Computed values

RPBE at r2SCAN's lattice run on cubic Y2O3 [Ia-3], complex formed by Al substituting for Y and Ge substituting for Y, charge -1, C1 symmetry, local vibrational mode: the highest of 3 found about its light atoms, mainly a stretch of O-Al (remark: its lab check passed, but had no case like this) finished: harmonic wavenumber = 655 cm-1
r2SCAN run on wurtzite GaN, complex formed by Be substituting for Ga and Si substituting for Ga, charge 0, Cs symmetry, local vibrational mode: the 8th highest of 9, in a phonon gap (remark: its lab check passed, but had no case like this) finished: harmonic wavenumber = 400 cm-1, harmonic wavenumber for ²⁸Si → ³⁰Si isotopic substitution at the Si atom of the defect = 394 cm-1
rev-vdW-DF2 run on amorphous InGaZnO4 with 6.9 OH per nm², band of the rock of CH3 bonded to Ga (2 modes per cell) at the reacting site after the step O-GaMe2* + H2O → O-GaMe(OH)* + CH4 (earlier: GaMe3 binds at O-H and loses Me as CH4), 1.2 nm² cell (remark: such values missed their lab check in r2SCAN+rVV10; one small patch, and a learned potential made the glass; the product may have lower forms) finished: harmonic freq. (intensity-weighted avg.) = 737 cm-1
r2SCAN+rVV10 run on amorphous SiO2 with 4.1 OH/nm², band of the rock of CH2 bonded to C and N (mixed with the rock of CH3 bonded to C; rock of CH3 bonded to N; the higher in wavenumber of 2 such; one mode per cell) at the reacting site before the step O-H* + (O)2Hf(NEtMe)2* → (O)3Hf(NEtMe)* + HNEtMe (earlier: Hf(NEtMe)4 binds at O-H and loses NEtMe as HNEtMe, then the grafted group loses NEtMe as HNEtMe to another O-H), 1.5 nm² surface cell (remark: such values missed their lab check in r2SCAN+rVV10; one small patch, and a learned potential made the glass) finished: harmonic wavenumber = 1165 cm-1
rev-vdW-DF2 run on H-terminated Si(110) (apart from the reaction site), band of the Si-H stretch of SiH bonded to three Si (mixed with the Ge-H stretch of GeH3 bonded to Si; 3 modes per cell) at the reacting site after the step Ge2H6(g) → GeH3* + GeH3* (at two bonded surface atoms (bare Si and bare Ge)), 1.3 nm² surface cell (remark: the product may have lower forms) finished: harmonic freq. (intensity-weighted avg.) = 2082 cm-1
r2SCAN+rVV10 run on hydroxylated α-Al2O3(0001), with 15.3 bridging OH per nm², band of the bend of OH bonded to two Al (the higher in wavenumber of 2 such; 2 modes per cell) at the reacting site after the step O-H* + HfBr4 → O-HfBr3* + HBr, 1.4 nm² cell (remark: such values missed their lab check in r2SCAN+rVV10; the product may have lower forms) finished: harmonic freq. (intensity-weighted avg.) = 939 cm-1
rev-vdW-DF2 run on clean monoclinic HfO2(-111) surface, band of the antisymmetric Si-C stretch of CH3 bonded to Si (mixed with the rock of CH3 bonded to Si; skeletal bend at Si bonded to two C, N and O; one mode per cell) at the reacting site after the step SiMe2(NMe2)2 → SiMe2(NMe2)* + NMe2*, 1.3 nm² surface cell (remark: such values missed their lab check in r2SCAN+rVV10; the product may have lower forms) finished: harmonic wavenumber = 784 cm-1
rev-vdW-DF2 run on β-Si3N4(0001) with 6.0 NH2 and 6.0 NH per nm², band of the bend of NH bonded to two Si (mixed with the antisymmetric Si-N stretch of NH bonded to two Si; the 2nd highest in wavenumber of 3 such; one mode per cell) at the reacting site after the step N-H* + B2H6 → N-B2H5* + H2, 1.5 nm² cell (remark: such values missed their lab check in r2SCAN+rVV10; the product may have lower forms) finished: harmonic wavenumber = 1117 cm-1
PBEsol run on 2×1-reconstructed (100) face of germanium with each row consisting of identically oriented OH–Ge–Ge–H dimers, band of the antisymmetric N-C stretch of CH3 bonded to N (3 modes per cell) at the reacting site after the step O-H* + Hf(NMe2)4 → O-Hf(NMe2)3* + HNMe2, 1.3 nm² surface cell (remark: another conformer than in r2SCAN+rVV10; the product may have lower forms) finished: harmonic freq. (intensity-weighted avg.) = 1172 cm-1
r2SCAN+rVV10 run on (2×2)-O/Ru(0001), 0.25 ML in hcp hollow sites, band of the C-C stretch of CH bonded to two C and Ru (mixed with the bend of CH bonded to two C and Ru; the 2nd highest in wavenumber of 4 such; 2 modes per cell) at the reacting site after the step RuCp2 → Ru(C5H5)* + C5H5*, 1.0 nm² surface cell (remark: such values missed their lab check in r2SCAN+rVV10; the product may have lower forms) finished: harmonic freq. (intensity-weighted avg.) = 1318 cm-1, harmonic frequency ω of the deuterated analog (D for H) = 1267 cm-1
r2SCAN+rVV10 run on ZrO2(001) (monoclinic, hydroxylated, 7.5 bridging OH/nm²), band of the rock of CH3 bonded to Si (mixed with the antisymmetric Si-C stretch of CH3 bonded to Si; the 2nd highest in wavenumber of 3 such; 2 modes per cell) at the reacting site after the step O-H* + SiMe3(NMe2) → O-SiMe3* + HNMe2, 1.1 nm² surface cell (remark: such values missed their lab check in r2SCAN+rVV10; the product may have lower forms) finished: harmonic freq. (intensity-weighted avg.) = 763 cm-1, harmonic frequency ω of the deuterated analog (D for H) = 621 cm-1
r2SCAN run on zinc-blende AlAs [F-43m], complex formed by O substituting for As and O substituting for As, charge +2, C2v symmetry, local vibrational mode: the 9th highest of 10 found about its light atoms, in a phonon gap (remark: its lab check passed, but had no case like this; further local modes may be missing) finished: harmonic wavenumber = 239 cm-1, harmonic mode frequency ω (¹⁸O/¹⁸O defect instead of ¹⁶O/¹⁶O) = 237 cm-1
rev-vdW-DF2 run on Ir(111), with a quarter layer of O in fcc hollows (2×2), band of the skeletal bend at CH bonded to two C and Ru (mixed with the bend of CH bonded to two C and Ru; skeletal bend at Ru bonded to 10 C; the higher in wavenumber of 2 such; one mode per cell) at the reacting site after the step RuCp2 → C10H9Ru* + H* (RuCp2 dissociates at a C-H bond of a ring), 1.0 nm² cell (remark: such values missed their lab check in r2SCAN+rVV10; the product may have lower forms) finished: harmonic wavenumber = 796 cm-1
rev-vdW-DF2 run on bare Rh(111) surface, band of the skeletal bend at CH bonded to two C and Ru (mixed with the skeletal bend at Ru bonded to five C and three Rh; bend of CH bonded to two C and Ru; the higher in wavenumber of 2 such; 2 modes per cell) at the reacting site after the step RuCp2 → Ru(C5H5)* + C5H5*, 1.0 nm² surface cell (remark: such values missed their lab check in r2SCAN+rVV10; the product may have lower forms) finished: harmonic freq. (intensity-weighted avg.) = 801 cm-1
rev-vdW-DF2 run on bare Cu(110), band of the antisymmetric deformation of CH3 bonded to Si (mixed with the umbrella of CH3 bonded to N; 6 modes per cell) at the reacting site after the step SiMe3(NMe2) → SiMe3* + NMe2*, 1.1 nm² cell (remark: such values missed their lab check in r2SCAN+rVV10; the product may have lower forms) finished: harmonic freq. (intensity-weighted avg.) = 1392 cm-1